Q: What does DFT-r2SCAN give for CaAgAu2 (Cmcm, no. 63)?
A: The 4d orbital population per Ag atom (occupied states) is 9.9, the occupied Ag 4d band center relative to the Fermi level is -4.62 eV, the 5d orbital population per Au atom (occupied states) is 9.8 and the occupied Au 5d band center relative to the Fermi level is -4.37 eV.

Task: estimate the r2SCAN+rVV10 result for CsAuBr6 (P-1, no. 2).
Answer: 5p orbital population per Cs atom (occupied states) 6.0, occupied Cs 5p band centre relative to the VBM -6.79 eV, 5d orbital population per Au atom (occupied states) 9.2, occupied Au 5d band centre relative to the VBM -3.81 eV, 4p orbital population per Br atom (occupied states) 5.3 and occupied Br 4p band centre relative to the VBM -1.73 eV

Q: What does DFT-r2SCAN give for PdPt2In4 (R-3m)?
A: The 5p orbital population per In atom (occupied states) is 1.8 and the occupied In 5p band center relative to the Fermi level is -3.48 eV.

Q: What does DFT-r2SCAN give for NbZnGa (P4/nmm, no. 129)?
A: The 4d orbital population per Nb atom (occupied states) is 4.5, the occupied Nb 4d band center relative to the Fermi level is -2.22 eV, the 3d orbital population per Zn atom (occupied states) is 9.9, the occupied Zn 3d band center relative to the Fermi level is -8.07 eV, the 4s orbital population per Ga atom (occupied states) is 1.2 and the occupied Ga 4s band center relative to the Fermi level is -7.52 eV.

Q: What does DFT-r2SCAN give for barium orthotellurate (P2_1/c, no. 14)?
A: The 5p orbital population per Ba atom (occupied states) is 5.9, the occupied Ba 5p band centre relative to the VBM is -10.73 eV, the 5s orbital population per Te atom (occupied states) is 0.7, the occupied Te 5s band centre relative to the VBM is -8.43 eV, the 5p orbital population per Te atom (occupied states) is 1.2 and the occupied Te 5p band centre relative to the VBM is -4.40 eV.

Q: What does DFT-r2SCAN give for YAg4Ga2 (Cmmm, no. 65)?
A: The 4d orbital population per Y atom (occupied states) is 2.0, the occupied Y 4d band center relative to the Fermi level is -2.05 eV, the 4d orbital population per Ag atom (occupied states) is 9.8, the occupied Ag 4d band center relative to the Fermi level is -5.00 eV, the 4s orbital population per Ga atom (occupied states) is 1.2 and the occupied Ga 4s band center relative to the Fermi level is -7.03 eV.

Q: What does DFT-r2SCAN give for CaY5Mg4 (P4/mmm, no. 123)?
A: The 4d orbital population per Y atom (occupied states) is 2.4 and the occupied Y 4d band center relative to the Fermi level is -0.96 eV.

Q: What does DFT-r2SCAN give for Y6AlS4 (Cmcm)?
A: The 4d orbital population per Y atom (occupied states) is 2.1, the occupied Y 4d band center relative to the Fermi level is -2.97 eV, the 3p orbital population per Al atom (occupied states) is 2.5, the occupied Al 3p band center relative to the Fermi level is -1.58 eV, the 3p orbital population per S atom (occupied states) is 4.6 and the occupied S 3p band center relative to the Fermi level is -5.38 eV.

Q: What does DFT-r2SCAN give for BaLa5In4 (P4/mmm, no. 123)?
A: The 5p orbital population per Ba atom (occupied states) is 5.9, the occupied Ba 5p band center relative to the Fermi level is -14.22 eV, the 5d orbital population per La atom (occupied states) is 2.2, the occupied La 5d band center relative to the Fermi level is -1.45 eV, the 4f orbital population per La atom (occupied states) is 0.1 and the occupied La 4f band center relative to the Fermi level is -0.90 eV.

Q: What does DFT-r2SCAN give for V3W3Al (P-1, no. 2)?
A: The 3d orbital population per V atom (occupied states) is 3.9, the occupied V 3d band center relative to the Fermi level is -1.44 eV, the 5d orbital population per W atom (occupied states) is 5.0, the occupied W 5d band center relative to the Fermi level is -2.46 eV, the 3p orbital population per Al atom (occupied states) is 2.5 and the occupied Al 3p band center relative to the Fermi level is -3.08 eV.

Q: What does DFT-r2SCAN give for AgSb(SO4)2 (R-3, no. 148)?
A: The 3p orbital population per S atom (occupied states) is 1.2, the occupied S 3p band centre relative to the VBM is -6.83 eV, the 2p orbital population per O atom (occupied states) is 4.9 and the occupied O 2p band centre relative to the VBM is -3.73 eV.

Task: estimate the r2SCAN+rVV10 result for C11H15N5O3 (P-1, no. 2).
Answer: 2p orbital population per C atom (occupied states) 2.5, occupied C 2p band centre relative to the VBM -5.80 eV, 1s orbital population per H atom (occupied states) 0.6, occupied H 1s band centre relative to the VBM -6.47 eV, 2p orbital population per O atom (occupied states) 4.7 and occupied O 2p band centre relative to the VBM -3.59 eV

Q: What does r2SCAN+U give for ZnMnSiO4 (Cmcm, no. 63)?
A: The 3d orbital population per Zn atom (occupied states) is 9.9, the occupied Zn 3d band centre relative to the VBM is -5.81 eV, the 3d orbital population per Mn atom (occupied states) is 5.2, the occupied Mn 3d band centre relative to the VBM is -2.26 eV, the 3p orbital population per Si atom (occupied states) is 0.9 and the occupied Si 3p band centre relative to the VBM is -5.67 eV.

Q: What does r2SCAN+U give for Mn2InO5 (Cmcm, no. 63)?
A: The 2p orbital population per O atom (occupied states) is 5.0 and the occupied O 2p band center relative to the Fermi level is -4.21 eV.

Task: estimate the r2SCAN+rVV10 result for RbCeZnSe3 (Cmcm).
Answer: 4p orbital population per Rb atom (occupied states) 6.0, occupied Rb 4p band centre relative to the VBM -11.68 eV, 5d orbital population per Ce atom (occupied states) 1.8, 4f orbital population per Ce atom (occupied states) 1.3, occupied Ce 4f band centre relative to the VBM -0.30 eV and 3d orbital population per Zn atom (occupied states) 10

Q: What does DFT-r2SCAN give for Ta4V2Si3C3 (C2/c, no. 15)?
A: The 2p orbital population per C atom (occupied states) is 3.3 and the occupied C 2p band center relative to the Fermi level is -4.99 eV.

Q: What does DFT-r2SCAN give for Be4TeO7 (F-43m)?
A: The 5s orbital population per Te atom (occupied states) is 0.7, the occupied Te 5s band centre relative to the VBM is -9.98 eV, the 5p orbital population per Te atom (occupied states) is 1.3, the occupied Te 5p band centre relative to the VBM is -5.92 eV, the 2p orbital population per O atom (occupied states) is 5.0 and the occupied O 2p band centre relative to the VBM is -2.98 eV.

Q: What does DFT-r2SCAN give for InSn (Cmmm, no. 65)?
A: The 5s orbital population per In atom (occupied states) is 1.4, the occupied In 5s band center relative to the Fermi level is -4.55 eV, the 5p orbital population per In atom (occupied states) is 1.7, the occupied In 5p band center relative to the Fermi level is -4.08 eV, the 5s orbital population per Sn atom (occupied states) is 1.6 and the occupied Sn 5s band center relative to the Fermi level is -6.55 eV.

Q: What does DFT-r2SCAN give for Ti3Zn2Al2 (Cmmm)?
A: The 3d orbital population per Ti atom (occupied states) is 3.1, the occupied Ti 3d band center relative to the Fermi level is -1.51 eV, the 3d orbital population per Zn atom (occupied states) is 9.9, the occupied Zn 3d band center relative to the Fermi level is -7.47 eV, the 3p orbital population per Al atom (occupied states) is 2.6 and the occupied Al 3p band center relative to the Fermi level is -3.08 eV.

Q: What does DFT-r2SCAN give for La2MgRuO6 (R-3)?
A: The 2p orbital population per O atom (occupied states) is 4.9 and the occupied O 2p band centre relative to the VBM is -4.00 eV.

Task: estimate the DFT-r2SCAN result for Pd3In2Se2 (R-3m, no. 166).
Answer: 4d orbital population per Pd atom (occupied states) 9.2, occupied Pd 4d band center relative to the Fermi level -3.31 eV, 5s orbital population per In atom (occupied states) 1.4, occupied In 5s band center relative to the Fermi level -5.12 eV, 5p orbital population per In atom (occupied states) 1.6 and occupied In 5p band center relative to the Fermi level -3.67 eV

Task: estimate the r2SCAN+rVV10 result for Ba3Sn4Bi4 (Immm).
Answer: 6s orbital population per Bi atom (occupied states) 1.8, occupied Bi 6s band center relative to the Fermi level -10.98 eV, 6p orbital population per Bi atom (occupied states) 3.7 and occupied Bi 6p band center relative to the Fermi level -2.64 eV

Q: What does DFT-r2SCAN give for La2Cu4SnGe3 (P-4m2, no. 115)?
A: The 5d orbital population per La atom (occupied states) is 2.3, the occupied La 5d band center relative to the Fermi level is -2.54 eV, the 4f orbital population per La atom (occupied states) is 0.2, the occupied La 4f band center relative to the Fermi level is -1.80 eV, the 3d orbital population per Cu atom (occupied states) is 9.7 and the occupied Cu 3d band center relative to the Fermi level is -3.35 eV.

Task: estimate the DFT-r2SCAN result for Na2C2 (I41/acd).
Answer: 2p orbital population per C atom (occupied states) 3.3 and occupied C 2p band centre relative to the VBM -1.42 eV

Task: estimate the DFT-r2SCAN result for ZnAl4O7 (C2/c, no. 15).
Answer: 3d orbital population per Zn atom (occupied states) 9.9, occupied Zn 3d band centre relative to the VBM -3.61 eV, 3p orbital population per Al atom (occupied states) 0.7, occupied Al 3p band centre relative to the VBM -3.42 eV, 2p orbital population per O atom (occupied states) 5.2 and occupied O 2p band centre relative to the VBM -2.42 eV

Task: estimate the DFT-r2SCAN result for Rb2KRhF6 (I4/m, no. 87).
Answer: 4p orbital population per Rb atom (occupied states) 6.0, occupied Rb 4p band centre relative to the VBM -9.80 eV, 3p orbital population per K atom (occupied states) 6.0, occupied K 3p band centre relative to the VBM -12.01 eV, 4d orbital population per Rh atom (occupied states) 7.1 and occupied Rh 4d band centre relative to the VBM -1.77 eV

Q: What does DFT-r2SCAN give for K2Pa(PO4)2 (P-3, no. 147)?
A: The 3p orbital population per P atom (occupied states) is 1.0, the occupied P 3p band centre relative to the VBM is -8.08 eV, the 2p orbital population per O atom (occupied states) is 4.9 and the occupied O 2p band centre relative to the VBM is -5.80 eV.

Q: What does r2SCAN+U+rVV10 give for Cs3TlV2Cl9 (C2/m, no. 12)?
A: The 5p orbital population per Cs atom (occupied states) is 6.0, the occupied Cs 5p band centre relative to the VBM is -7.74 eV, the 6s orbital population per Tl atom (occupied states) is 1.9, the occupied Tl 6s band centre relative to the VBM is -3.76 eV, the 6p orbital population per Tl atom (occupied states) is 0.9 and the 3d orbital population per V atom (occupied states) is 3.5.

Q: What does DFT-r2SCAN give for Y2ZrPd9 (P4/mmm)?
A: The 4d orbital population per Y atom (occupied states) is 2.0, the occupied Y 4d band center relative to the Fermi level is -2.82 eV, the 4d orbital population per Zr atom (occupied states) is 2.7, the occupied Zr 4d band center relative to the Fermi level is -3.12 eV, the 4d orbital population per Pd atom (occupied states) is 9.3 and the occupied Pd 4d band center relative to the Fermi level is -2.81 eV.

Q: What does DFT-r2SCAN give for NbPdPtAl (P4mm, no. 99)?
A: The 3p orbital population per Al atom (occupied states) is 2.2 and the occupied Al 3p band center relative to the Fermi level is -5.00 eV.

Task: estimate the DFT-r2SCAN result for Y12Ni6Pb (Im-3, no. 204).
Answer: 6p orbital population per Pb atom (occupied states) 3.3 and occupied Pb 6p band center relative to the Fermi level -2.07 eV

Q: What does r2SCAN+rVV10 give for Ca8BiAs5 (I-4, no. 82)?
A: The 6s orbital population per Bi atom (occupied states) is 1.8, the occupied Bi 6s band center relative to the Fermi level is -10.17 eV, the 6p orbital population per Bi atom (occupied states) is 4.5, the occupied Bi 6p band center relative to the Fermi level is -1.41 eV, the 4s orbital population per As atom (occupied states) is 1.8 and the occupied As 4s band center relative to the Fermi level is -9.47 eV.